Computed values

Q: What does r2SCAN+rVV10 give for an O atom (in CH3O2; bonded to H and C) of reacted HCOOH (turned into CH3O2 (with H from the slab, on Si)) on (2×1)-reconstructed Si(100) surface with each dimer atom capped by one H (coverage 0.85 × 10¹⁴ cm⁻²) (remark: other products may be lower)?
A: The internuclear distance of the oxygen-hydrogen bond is 0.97 Å, the internuclear distance of the oxygen-carbon bond is 1.40 Å and the height h above the top non-H atom of the adsorbate-free slab is 1.6 Å.

Q: What does scalar-relativistic MP2 give for an isolated neutral C–Ne atom pair (lowest-lying state found, measured from the free-atom dissociation limit) (remark: not checked against measurements)?
A: The pair potential V(r) at r = 0.07 Å is 7916.9 eV, the pair potential V(r) at r = 0.1 Å is 4736.1 eV, the pair potential V(r) at r = 0.125 Å is 3329.7 eV, the pair potential V(r) at r = 0.15 Å is 2445.1 eV, the pair potential V(r) at r = 0.2 Å is 1451.2 eV and the pair potential V(r) at r = 0.25 Å is 953.2 eV.

Task: estimate the transition-state theory on r2SCAN+rVV10 result for the reaction Ru(EtCp)(dmpd) → C14H19Ru* + H* (by C-H scission; Ru(EtCp)(dmpd) = (2,4-dimethylpentadienyl)(ethylcyclopentadienyl)ruthenium) at a full inhibitor layer of (dimethylamino)trimethylsilane (bound by SiMe3(NMe2) → SiC5H14N* + ½ H2; 1.9 per nm²) on clean Ru(0001) (at a gas pressure of 10 Pa, in a 1.57 nm² simulation cell) (remark: not checked against measurements; the inhibitors move aside, over an unknown barrier; with estimated vibrations).
Answer: Arrhenius activation energy for reaction from the adsorbed state (250 °C) 0.85 eV, log₁₀ of the Arrhenius prefactor for the surface reaction starting from the adsorbed state, in s⁻¹, at 250 °C 14.0, decadic logarithm of the rate coefficient in s⁻¹ for reaction out of the adsorbed state at 250 °C 5.8, log10(k_rev/s⁻¹) at 250 °C -0.1 and log10 of the reaction probability at 250 °C -7.5

Task: estimate the transition-state theory on r2SCAN+rVV10 result for bis(ethylcyclopentadienyl)ruthenium adsorbed on a full inhibitor layer of hexamethyldisilazane (bound by SiMe3(NHSiMe3) + H* → SiC3H9* + SiC3H11N; 2.8 per nm²), less one molecule per cell, on a-SiO₂ with a surface OH coverage of 4.1 per nm² (at a gas pressure of 10 Pa, in a 1.45 nm² simulation cell) (remark: not checked against measurements; one patch of a glass that a learned potential made; the slab has a lower form; with estimated vibrations).
Answer: log10 of the equilibrium fractional coverage by the intact molecule at 250 °C, ignoring reactions -8.0